{"formula": "amorphous HfO2 with 6.7 OH per nm²", "case": "reaction C5H9O2* + H2O → tBuCOOH + OH* at a full inhibitor layer of pivalic acid (bound by tBuCOOH + OH* → C5H9O2* + H2O; 3.3 per nm²), 1.19 nm² cell", "xc": "r2SCAN+rVV10", "remark": "one patch of a glass that a learned potential made", "shorter of the two scissile oxygen–hafnium bond distances at the transition state [Å]": 2.17, "longer of the two scissile O–Hf bond lengths in the TS geometry [Å]": 3.57, "lower bound on the magnitude of the imaginary vibrational frequency at the transition state [cm-1]": 614, "ZPE correction to the transition-state energy, relative to the separated reactants [eV]": -0.02}
{"formula": "TiN(111) with a full layer of O in the places of the next N, and H on one O in three, carrying the product of O-H* + WF6 → O-WF5* + HF", "case": "H2 adsorbed, in-plane cell area 0.93 nm²", "xc": "RPBE//r2SCAN+rVV10", "remark": "not checked against measurements", "molecular adsorption energy, E(surface + molecule) − E(surface) − E(molecule) [eV]": 0.00}
{"formula": "clean (0001) surface of ruthenium", "case": "reaction Hf(NMe2)4 → C8H23HfN4* + H* (by C-H scission; Hf(NMe2)4 = tetrakis(dimethylamido)hafnium) at a full inhibitor layer of benzenethiol (bound by PhSH → C6H5S* + ½ H2; 1.9 per nm²), in-plane cell area 1.57 nm²", "xc": "optB88-vdW//r2SCAN+rVV10", "remark": "not checked against measurements; the inhibitors move aside, over an unknown barrier", "ΔETS (vs. separated reactants) [eV]": -0.25, "transition-state energy relative to the adsorbed state [eV]": 0.76, "shift of the transition-state energy by the inhibitor, inhibited less uninhibited surface, each at its best site [eV]": 2.47, "reaction energy to the adsorbed products, relative to the separated reactants [eV]": -0.50}
{"formula": "clean (110) surface of molybdenum", "case": "H2 adsorbed on a full inhibitor layer of 2,2,6,6-tetramethyl-3,5-heptanedione (enol) (bound by Hthd → C11H19O2* + ½ H2; 1.3 per nm²), in-plane cell area 1.54 nm²", "xc": "transition-state theory on r2SCAN+rVV10", "remark": "this method missed its lab check on layers' densities and losses; a bond of the adsorbed molecule is much longer than in the gas", "activation energy of non-dissociative desorption at 250 °C (Arrhenius) [eV]": 0.45, "log10(A_des / s⁻¹) for molecular desorption at 250 °C": 14.5, "log10 of the rate coefficient for molecular desorption in s⁻¹ at 150 °C": 9.2, "log10 of the rate coefficient for molecular desorption in s⁻¹ at 250 °C": 10.2, "log10 of the rate coefficient for molecular desorption in s⁻¹ at 350 °C": 10.9, "log10 of the rate coefficient for molecular desorption in s⁻¹ at 450 °C": 11.4}
{"formula": "amorphous SiO2 with 4.1 OH/nm²", "case": "reaction O-H* + AlH3(NMe3) → O-AlH2(NMe3)* + H2 (AlH3(NMe3) = trihydrido(trimethylamine)aluminium) at a full inhibitor layer of (dimethylamino)trimethylsilane (bound by SiMe3(NMe2) + H* → SiC3H9* + C2H7N; 2.8 per nm²), in-plane cell area 1.45 nm²", "xc": "r2SCAN+rVV10", "remark": "one patch of a glass that a learned potential made; the slab has a lower form", "Bader partial charge on the reacting O atom in the transition-state structure [e]": -1.55, "Bader partial charge on the reacting Al atom in the transition-state structure [e]": 2.39}
{"formula": "clean (110) surface of tungsten", "case": "reaction [C8H17S]* + Hf(NMe2)4 → NMe2* + [C8H17S]Hf(NMe2)3 (Hf(NMe2)4 = tetrakis(dimethylamido)hafnium) at a full inhibitor layer of 1-octanethiol (bound by OctSH → C8H17S* + ½ H2; 6.1 per nm²), 1.48 nm² periodic slab, gas held at 10 Pa", "xc": "transition-state theory on optB88-vdW//r2SCAN+rVV10", "remark": "not checked against measurements; an inhibitor lifts off the surface, over an unknown barrier; from a constrained structure, not a true saddle; with estimated vibrations", "activation energy for reaction out of the adsorbed state from the Arrhenius equation at 250 °C [eV]": 10.74, "base-10 logarithm of the unimolecular rate constant from the adsorbed state in s⁻¹ at 250 °C": -95.0, "log10 of the reactive sticking coefficient at 250 °C": -108.5}
{"formula": "clean (110) surface of copper", "case": "reaction Ru(tmm)(CO)3 → Ru(tmm)(CO)2* + CO* (Ru(tmm)(CO)3 = tricarbonyl(trimethylenemethane)ruthenium), in-plane cell area 1.08 nm²", "xc": "optB88-vdW//r2SCAN+rVV10", "remark": "not checked against measurements", "energy change from isolated reactants to adsorbed products, surface annealed [eV]": -1.38}
{"formula": "wurtzite CoO(0001) with 5.7 bridging OH per nm² (a model of cobalt's native oxide), carrying the product of O-H* + Mo(NtBu)2(NMe2)2 → O-Mo(NtBu)2(NMe2)* + HNMe2", "case": "reaction Mo(NtBu)2(NMe2)* + H2 → MoH(NtBu)(NHtBu)(NMe2)*, in-plane cell area 1.40 nm²", "xc": "r2SCAN+rVV10", "remark": "the reference surface relaxed to a lower form", "dTS(H–N) of the bond formed in the reaction [Å]": 1.34, "dTS(Mo–H) of the bond formed in the reaction [Å]": 1.87, "transition-state distance of the cleaved H-H bond [Å]": 1.09, "lower bound on the magnitude of the imaginary vibrational frequency at the transition state [cm-1]": 1195}
{"formula": "a-MoO3 surface (4.1 OH nm⁻²) representing the native oxide of molybdenum", "case": "reaction O-H* + MoO2Cl2 → O-MoO2Cl* + HCl at a full inhibitor layer of acetic acid (bound by AcOH + OH* → C2H3O2* + H2O; 4.1 per nm²), less one molecule per cell,, 1.46 nm² periodic slab, gas held at 10 Pa", "xc": "transition-state theory on optB88-vdW//r2SCAN+rVV10", "remark": "not checked against measurements; a structure isn't fully relaxed; from a constrained structure, not a true saddle; one patch of a glass that a learned potential made; the reference layer relaxed to a lower form; with estimated vibrations", "log10 of the net rate per site in s⁻¹ at 250 °C, ignoring competing reactions": 1.8, "log10 of the net rate per site in s⁻¹ at 400 °C, ignoring competing reactions": 1.2, "log10 of the net rate per site in s⁻¹ at 550 °C, ignoring competing reactions": 0.8}